Simulation summary

Sb_As in AlGa3P2As2 (#38) (sublattice concentration 1/8) was studied in PET-OMAD-S (machine-learned potential), where its substitution energy equals 0.73 eV.
the niobium vanadium antimonide NbVSb4 (#8) was studied in DFT (PBEsol), where its density of states within about 0.2 eV of the Fermi level equals 0.215 states/eV per atom, its shear modulus (Hill average) equals 73.49 GPa, its Young's modulus (Hill average) equals 178.8 GPa, its Poisson's ratio (Hill average) equals 0.217, its longitudinal speed of sound in a polycrystal equals 4.971 km/s and its transverse speed of sound in a polycrystal equals 2.989 km/s.
Within DFT (PBEsol), neutral Vac_Ta (site 2 of 2) in tantalum tungsten titanium carbide Ta3WTi2C6 (#2) (24-atom supercell) is found to have a density of states within about 0.4 eV of the Fermi level of 0.283 states/eV per atom.
Within DFT (r2SCAN), a neutral Hf interstitial in Hf6PdIn2 (P-62m) (27-atom cell, from the pure elements) is found to have a formation energy of 4.69 eV.
Within DFT (PBEsol), a (11-20) slab of intermetallic CaAu2AgAl2 (#164) (d_slab = 8.9 Å) is found to have a density of states within about 0.2 eV of the Fermi level of 0.398 states/eV per atom.
Within DFT (LDA), a (010) slab of Ge3Se2Te (#11) (d_slab = 4.0 Å) is found to have an ionization potential of 5.19 eV.
Within DFT (LDA), intermetallic Sc3Zr (#187) is found to have a density of states within about 0.4 eV of the Fermi level of 1.653 states/eV per atom.
Within DFT (PBEsol), Sr3Cu2In4 (C2/m) is found to have a formation energy of -0.32 eV/atom.